amorphous Ta2O5, one N2 molecule, at one cell's bottleneck, in a ring of 5 Ta and 5 O atoms, centred 1.86 Å from the nearest atom of the undisturbed glass, closest contact N to O 2.59 Å / r2SCAN on r2SCAN+rVV10 geometries (remark: not checked against measurements; a learned potential made the glass) / barrier to permeation (highest point of the easiest path through the glass, relative to the free gas) 1.63 eV / barrier to diffusion (highest point of the easiest path through the glass, relative to the lowest site) 1.40 eV
amorphous SiN:H containing 20 at.% hydrogen (modeled as Si₄₄N₆₂H₂₆), one H2O molecule, at the migration bottleneck of one glass model, centred 0.76 Å from the nearest atom before gas insertion, tightest contact 1.76 Å from guest H to host H / r2SCAN on r2SCAN+rVV10 geometries (remark: not checked against measurements; the glass is a bond-switching model; for the intact gas, which may also react with the glass; the gas reacts beyond the saddle) / barrier to permeation (highest point of the easiest path through the glass, relative to the free gas) 2.85 eV / barrier to diffusion (highest point of the easiest path through the glass, relative to the lowest site) 3.55 eV
a-Si₄O₅N₂, one H2O molecule, at one cell's bottleneck, in a ring of 9 Si, 2 N and 7 O atoms, centred 2.12 Å from the nearest atom of the undisturbed glass, closest contact O to Si 2.03 Å / PBE0-D3(BJ) on r2SCAN+rVV10 geometries (remark: not checked against measurements; a learned potential made the glass; for the intact gas, which may also react with the glass; a lower path may be missing; the top is approximate, as no saddle converged) / barrier to permeation (highest point of the easiest path through the glass, relative to the free gas) 0.15 eV / barrier to diffusion (highest point of the easiest path through the glass, relative to the lowest site) 1.24 eV
low-k organosilicate glass (SiCOH) with a 1:1 CH3:Si ratio (Si₂₂C₂₂O₃₃H₆₆ supercell), one Ar atom / r2SCAN on r2SCAN+rVV10 geometries (remark: not checked against measurements; the glass is a bond-switching model; in some cells the top is approximate, as no saddle converged, or the gas only turns or shifts at the saddle, or one of the path's saddles is unconfirmed, so the barrier may be too low) / barrier to permeation (highest point of the easiest path through the glass, relative to the free gas, median over 5 cells) 0.44 eV / barrier to diffusion (highest point of the easiest path through the glass, relative to the lowest site, median over 5 cells) 0.47 eV
amorphous Si₃₆O₇₅H₆ cell representing SiO₂ with one OH per six silicon atoms, one CO molecule, one supercell's bottleneck, ring window of 7 Si + 7 O atoms, centered 2.08 Å from the nearest atom of the guest-free host, minimum contact distance d(O–O) = 2.45 Å / r2SCAN on r2SCAN+rVV10 geometries (remark: not checked against measurements; the glass is a bond-switching model) / barrier to permeation (highest point of the easiest path through the glass, relative to the free gas) 1.24 eV / barrier to diffusion (highest point of the easiest path through the glass, relative to the lowest site) 1.28 eV
a-Si₂N₂O, one triplet O2 molecule, bottleneck site of one cell, centred 1.9 Å from the nearest atom of the original gas-free glass, encircled by 5 Si, 4 N and 1 O ring atoms, nearest contact oxygen to oxygen at 2.20 Å / r2SCAN on r2SCAN+rVV10 geometries (remark: not checked against measurements; a learned potential made the glass; the search can miss sites where the gas takes an electron or reacts; for the intact gas, which may also react with the glass; the gas is partly an ion, which semilocal DFT favours) / barrier to permeation (highest point of the easiest path through the glass, relative to the free gas) 3.95 eV / barrier to diffusion (highest point of the easiest path through the glass, relative to the lowest site) 3.66 eV
porous organosilicate glass (SiCOH) with two methyl groups to three Si (modelled as Si27C18O45H54), one H2O molecule, at one cell's bottleneck, centred 2.62 Å from the nearest atom of the undisturbed glass, closest contact H to H 2.50 Å / PBE0-D3(BJ) on r2SCAN+rVV10 geometries (remark: the same calculation in r2SCAN+rVV10 missed its lab check on average over such films; the glass is a bond-switching model; one of the path's saddles is unconfirmed, so the barrier may be too low) / barrier to permeation (highest point of the easiest path through the glass, relative to the free gas) -0.25 eV / barrier to diffusion (highest point of the easiest path through the glass, relative to the lowest site) 0.23 eV
amorphous SiO2, one H2 molecule, at one cell's bottleneck, in a ring of 7 Si and 7 O atoms, centred 2.27 Å from the nearest atom of the undisturbed glass, closest contact H to O 2.11 Å / r2SCAN+rVV10 (remark: not checked against measurements; a learned potential made the glass) / barrier to permeation (highest point of the easiest path through the glass, relative to the free gas) 0.32 eV / barrier to diffusion (highest point of the easiest path through the glass, relative to the lowest site) 0.46 eV / zero-point correction to the barrier to permeation 0.11 eV
amorphous hydrogenated carbon (a-C:H) containing 36 at.% hydrogen (C₉₆H₅₄ model), one H2 molecule, at the migration bottleneck of one glass model, centred 1.69 Å from the nearest atom before gas insertion, tightest contact 1.77 Å from guest H to host H / r2SCAN+rVV10 (remark: this method missed its lab check on average over such films; the glass is a bond-switching model) / barrier to permeation (highest point of the easiest path through the glass, relative to the free gas) 0.61 eV / barrier to diffusion (highest point of the easiest path through the glass, relative to the lowest site) 0.72 eV / zero-point correction to the barrier to permeation 0.14 eV
amorphous Si₄₆N₃₂C₂₆H₂₈ (SiCN:H, [H] = 21 at.%), one CO2 molecule, in the ring of 10 Si, 6 C and 4 N atoms forming one cell's bottleneck, centered 1.66 Å from the closest atom of the undeformed glass, with a closest contact of 2.18 Å between O and H / PBE0-D3(BJ) on r2SCAN+rVV10 geometries (remark: not checked against measurements; the glass is a bond-switching model; for the intact gas, which may also react with the glass) / barrier to permeation (highest point of the easiest path through the glass, relative to the free gas) 0.40 eV / barrier to diffusion (highest point of the easiest path through the glass, relative to the lowest site) 0.82 eV
OSG (SiCOH) with one methyl group per three Si atoms (modeled as Si₃₀C₁₀O₅₅H₃₀), one NH3 molecule, one cell, at the bottleneck, ring composition Si13O13, d(center–nearest atom, pristine glass) = 1.11 Å, contact d_min = 2.08 Å (H···H) / rev-vdW-DF2 on r2SCAN+rVV10 geometries (remark: not checked against measurements; the glass is a bond-switching model; a lower path may be missing; the top is approximate, as no saddle converged) / barrier to permeation (highest point of the easiest path through the glass, relative to the free gas) 0.36 eV / barrier to diffusion (highest point of the easiest path through the glass, relative to the lowest site) 0.87 eV
amorphous silicon oxyfluoride (SiOF) whose F atomic fraction is 7% (represented by Si₃₆F₈O₆₈), one N2 molecule, diffusion bottleneck of a single cell, in an Si11O11 ring, centered 2.09 Å from the closest atom of the guest-free glass, closest contact d(N–O) = 2.66 Å / r2SCAN+rVV10 (remark: not checked against measurements; the glass is a bond-switching model) / barrier to permeation (highest point of the easiest path through the glass, relative to the free gas) 0.52 eV / barrier to diffusion (highest point of the easiest path through the glass, relative to the lowest site) 0.78 eV / zero-point correction to the barrier to permeation 0.04 eV
amorphous silicon oxycarbide with 9% C and no H (modelled as Si42C10O64), one Ar atom, at one cell's bottleneck, in a ring of 7 Si and 7 O atoms, centred 2.26 Å from the nearest atom of the undisturbed glass, closest contact Ar to O 2.60 Å / PBE0-D3(BJ) on r2SCAN+rVV10 geometries (remark: not checked against measurements; the glass is a bond-switching model) / barrier to permeation (highest point of the easiest path through the glass, relative to the free gas) 1.10 eV / barrier to diffusion (highest point of the easiest path through the glass, relative to the lowest site) 1.35 eV
borophosphosilicate glass with three B and two P to 14 Si (modelled as Si28B6P4O75), one He atom, at one cell's bottleneck, in a ring of 4 Si, 1 B, 2 P and 7 O atoms, centred 2.03 Å from the nearest atom of the undisturbed glass, closest contact He to O 2.33 Å / rev-vdW-DF2 on r2SCAN+rVV10 geometries (remark: not checked against measurements; the glass is a bond-switching model) / barrier to permeation (highest point of the easiest path through the glass, relative to the free gas) 0.38 eV / barrier to diffusion (highest point of the easiest path through the glass, relative to the lowest site) 0.42 eV
a-SiOCN (11 at.% H, Si₄₀O₄₀N₁₈C₁₀H₁₄ supercell), one NO molecule, migration bottleneck of one amorphous cell, 7 Si, 2 N and 5 O in the ring, nearest atom of the unperturbed glass 1.8 Å from the centre, shortest contact N···O = 2.40 Å / rev-vdW-DF2 on r2SCAN+rVV10 geometries (remark: not checked against measurements; the glass is a bond-switching model; the search can miss sites where the gas takes an electron or reacts) / barrier to permeation (highest point of the easiest path through the glass, relative to the free gas) 1.72 eV / barrier to diffusion (highest point of the easiest path through the glass, relative to the lowest site) 2.07 eV
a-Zr₂Al₂O₇, one He atom, at one supercell's bottleneck, ringed by 1 Al, 3 Zr and 4 O atoms and centred 1.63 Å from the nearest atom of the empty host, with a closest He–O contact of 1.90 Å / PBE0-D3(BJ) on r2SCAN+rVV10 geometries (remark: not checked against measurements; a learned potential made the glass) / barrier to permeation (highest point of the easiest path through the glass, relative to the free gas) 1.94 eV / barrier to diffusion (highest point of the easiest path through the glass, relative to the lowest site) 1.47 eV